First-principles data

1. In4GaP2Sb3 [No. 160]: PET-OMat-S (machine-learned potential) second-order elastic constant C44 20.09 GPa, Poisson's ratio from the Hill-averaged bulk and shear moduli 0.283, calculated Vickers hardness (empirical relation) 3.321 GPa, longitudinal wave speed c_L in a polycrystal 3.773 km s⁻¹, shear sound speed (polycrystalline) 2.075 km s⁻¹, Debye temperature derived from elastic moduli 219.0 K